First-principles data

## GeS4Sn in P2/m, monoclinic, sheet, 2-layer stack
r2SCAN results
electron affinity (EA): 5.61 eV

## WTi5C6 in C2/m, (100) surface, 12.8 Å film
PBE results
remark: doubtful: it includes the strain energy of another functional's geometry
surface energy per unit area: 1.61 J/m2